Calculated properties

compound, symmetry, system, method, remark, result
hexagonal Os, "P6₃/mmc, #194", I3 (T2) stacking fault on (0001), r2SCAN, not checked against measurements, fault energy 996 mJ/m²; fault energy before relaxation 1099 mJ/m²
otherwise bare Si(001)-2×1 with one C atom in the nearest like top site that isn't bonded to the site, -, "reaction SiH2* → SiH* + H* (decomposition of an adsorbed fragment; the group's H moves to a surface Si atom that is bonded to its site) bridging neighbouring atoms of two dimers in one row (Si and Si), 2.36 nm² cell", RPBE//r2SCAN+rVV10, not checked against measurements, "reaction energy (to the product, at the best site found) -0.55 eV"
gaseous IrCp(PF3), -, name: (cyclopentadienyl)(trifluorophosphine)iridium, ωB97M-V without VV10//ωB97X-D3(BJ), a ground state's spin is unsure, dipole moment 3.15 D
Ir, Fm-3m, "interstitial N, most stable site, N next to 4 Ir, N taken from NH3 with release of H2", r2SCAN, this method missed its lab check on heats of solution, solution energy (without zero-point energy) 3.94 eV; solution energy (with zero-point energy) 3.56 eV